Computed values

Mn2NiPd3Ge3 [Amm2] by WC (remark: doubtful: it includes the strain energy of another functional's geometry) -> energy of mixing from MnPdGe and NiPdGe in the P-62m structure 28.84 meV/atom